Computed values

Si$_{2}$Ti$_{2}$W (P4/mbm, tetragonal)
functional: HSE06 hybrid DFT
electronic density of states near the Fermi level (within about 0.4 eV): 0.322 states/eV per atom

Au$_{2}$Mg$_{3}$Zr(110) surface (Pmc2$_{1}$, orthorhombic), 8.1 Å thick
functional: r2SCAN meta-GGA
E$_{vac}$ − E$_{F}$: 3.69 eV